elementary step Si3H8* → SiH3SiHSiH3* + H* on NiSi(111) (Ni/Si termination, Si precoverage 2.6 nm⁻²), surface cell area 1.16 nm²; RPBE//rev-vdW-DF2 (remark: the reactant is unbound in this method, so this means little); activation barrier from the adsorbed reactant 0.56 eV
the reaction SiHN(C(CH3)(NCH3))(CH3)* → SiN(C(CH3)(NCH3))(CH3)* + H* on Ru(0001); RPBE//rev-vdW-DF2; activation barrier from the adsorbed reactant 0.33 eV
reaction Ir(hfac)* → Ir(CF3C(O)CC(CF3)O)* + H* on Ir(211), hfac: hexafluoroacetylacetonate; r2SCAN+rVV10//rev-vdW-DF2 (remark: the same calculation in rev-vdW-DF2 missed its lab check); activation barrier from the adsorbed reactant 0.72 eV
loss of one H atom from adsorbed SiH4 to the Rh(111) surface, leaving SiH3* and H*, at a chlorine precoverage of 7.0 atoms per nm², surface cell area 1.01 nm²; RPBE//rev-vdW-DF2 (remark: an adsorbed state may be short-lived; it may split as it lands); activation barrier from the adsorbed reactant 0.05 eV
reaction vtms* → Si(CH3)2(CHCH2)* + CH3* on Al-terminated θ-CuAl2(001), vtms: vinyltrimethylsilane, SiC5H12; optB88-vdW//rev-vdW-DF2 (remark: the same calculation in rev-vdW-DF2 missed its lab check); activation barrier from the adsorbed reactant 1.69 eV; energy of the transition state relative to the gas-phase reactant 0.11 eV
the reaction CHCHC* → C2H2* + C* on Si-terminated hexagonal MoSi2(10-11); optB88-vdW//rev-vdW-DF2 (remark: the same calculation in rev-vdW-DF2 missed its lab check; the saddle has no imaginary mode on a rigid slab; the barrier may be too low, as DFT didn't follow the whole path); activation barrier from the adsorbed reactant 1.69 eV
surface reaction TiCl4_ad → TiCl3_ad + Cl_ad on Si-precovered, Si-terminated C54-TiSi2(111) (8.8 Si_ad nm⁻²), surface cell area 1.36 nm²; optB88-vdW//rev-vdW-DF2 (remark: the same calculation in rev-vdW-DF2 missed its lab check on clean surfaces' barriers); activation barrier from the adsorbed reactant 0.34 eV; energy of the transition state relative to the gas-phase reactant -0.31 eV; energy of the transition state less that on the clean surface, both relative to the gas 0.27 eV
bond scission of adsorbed RuH(PF3) that gives RuH* and PF3* on the Al-terminated (100) surface of RuAl; r2SCAN+rVV10//rev-vdW-DF2 (remark: the same calculation in rev-vdW-DF2 missed its lab check); activation barrier from the adsorbed reactant 1.97 eV